First-principles data

We ran DFT (PBEsol) on the step along [010] on the (100) surface of Co in Fm-3m (unreconstructed, one layer high, from the vicinal (301) surface with terraces 5.2 Å wide, for the Co atom with 8 neighbours within 2.94 Å) and found that its outward displacement from the bulk site (normal to the vicinal surface) is -0.08 Å, its mean change in its bond lengths from the bulk is -1.6 %, its centre of its occupied d states (relative to the Fermi level) is -2.06 eV and its atomic magnetic moment is 1.77 μB.

We ran r2SCAN meta-GGA on a (110)-oriented surface of tetragonal BTO (BaTiO₃) in P4mm (tetragonal perovskite structure, 16.8 Å slab, relaxed in the 1×1 cell, a cut that shares one atomic plane's atoms between the two sides, with O outermost on both sides, for the O atom 1.19 Å below the outermost atom) (remark: in r2SCAN the structure is unstable, or nearly so, even before it's strained; may depend on the slab's thickness) and found that its outward displacement from the bulk site is -0.04 Å, its lateral displacement from the bulk site is 0.16 Å, its Bader charge is -1.32 e and its shortest O-Ti distance is 1.896 Å.

We ran r2SCAN meta-GGA on a (100)-oriented surface of tetragonal tantalum phosphide (TaP) in I4₁md (NbAs-type structure, 16.6 Å slab, relaxed in the 1×1 cell, a cut that shares one atomic plane's atoms between the two sides, with Ta and P outermost on both sides, on one of the slab's two faces, for the Ta atom 1.45 Å below the outermost atom) (remark: r2SCAN probably overstates the clean faces' magnetism; the clean faces are a reconstruction, which may need heat to form) and found that its outward displacement from the bulk site is 0.02 Å, its lateral displacement from the bulk site is 0.00 Å, its Bader charge is 1.53 e and its shortest Ta-P distance is 2.488 Å.

When a (101̄4)-oriented surface of rhombohedral aluminum oxide (Al₂O₃) in R3̄c (corundum-type structure, 17.8 Å slab, relaxed in the 1×1 cell, a cut that shares one atomic plane's atoms between the two sides, with O outermost on both sides, for the outermost O atom) is calculated with r2SCAN meta-GGA, the outward displacement from the bulk site is 0.00 Å, the lateral displacement from the bulk site is 0.12 Å, the Bader charge is -1.60 e and the shortest O-Al distance is 1.722 Å.